Computed values

hybrid DFT (HSE06) run on Zn2HfSnO6 (R3, No. 146), superlattice period 1 + 1 finished: crystallographic density D_x = 7.636 g/cm3, average nearest-neighbor distance ⟨d_NN⟩ = 2.008 angstrom, a-axis length = 5.273 angstrom, average distance from Sn to its 6 nearest neighbors = 2.065 angstrom, average distance from Hf to its 6 nearest neighbors = 2.079 angstrom
DFT (r2SCAN) run on Au4In4SnBi (P3m1, No. 156), superlattice period 1 + 1 finished: crystallographic density D_x = 10.49 g/cm3, average nearest-neighbor distance ⟨d_NN⟩ = 2.831 angstrom, a-axis length = 4.469 angstrom, unit cell dimension c = 14.42 angstrom, average distance from Sn to its 11 nearest neighbors = 3.228 angstrom, average distance from Bi to its 11 nearest neighbors = 3.349 angstrom
DFT (r2SCAN) run on InSnCu2 (P-3m1, No. 164), superlattice period 2 + 2 finished: crystallographic density D_x = 8.105 g/cm3, average nearest-neighbor distance ⟨d_NN⟩ = 2.599 angstrom, a-axis length = 4.110 angstrom, unit cell dimension c = 10.10 angstrom, average distance from Sn to its 6 nearest neighbors = 2.687 angstrom, average distance from In to its 6 nearest neighbors = 2.689 angstrom
hybrid DFT (HSE06) run on ordered Mo0.5W0.5O3 (P3, No. 143), superlattice period 2 + 2 finished: crystallographic density D_x = 6.406 g/cm3, average nearest-neighbor distance ⟨d_NN⟩ = 1.769 angstrom, a-axis length = 4.940 angstrom, unit cell dimension c = 9.219 angstrom, average distance from Mo to its 3 nearest neighbors = 1.759 angstrom